Calculated properties

[PBE0-D3(BJ)//ωB97X-D3(BJ)] gas-phase dissociative ionization e⁻ + NMe3 → CH2NMe2⁺ + H + 2 e⁻, parent molecule: trimethylamine: thermochemical threshold at 0 K = 9.35 eV
[optB88-vdW//rev-vdW-DF2] the reaction CH3C(CH)OH* → CH3C(C)OH* + H* on Ir(111) (remark: not checked against measurements): ΔE_rxn (species adsorbed separately) = -0.59 eV